First-principles data

Task: estimate the PBEsol on HSE06 geometries result for the point defect N<sub>O</sub> in rock-salt magnesium monoxide (charge +2, spin 1/2, about C2v symmetry, nucleus: Mg with 5 O at 2.01 to 2.11 Å and 1 N at 2.33 Å, 2.33 Å from the atom with the most spin, mean of 2 alike) (remark: this charge is never the stable one; the isotropic part lacks core polarization).
Answer: ²⁵Mg Fermi contact term a<sub>iso</sub> -0.89 MHz and b(²⁵Mg) = (A∥ − a)/2 -0.86 MHz